{"compound": "monoclinic La3BiIn4O12", "space_group": "Pm", "method": "AM05", "remark": "doubtful: it includes the strain energy of another functional's geometry", "mixing enthalpy with respect to Pnma LaInO3 and Pnma BiInO3 [meV/atom]": 1.682}
{"compound": "monoclinic LaBi3In4O12", "space_group": "Pm", "method": "DFT (LDA)", "mixing enthalpy with respect to Pnma LaInO3 and Pnma BiInO3 [meV/atom]": 1.497}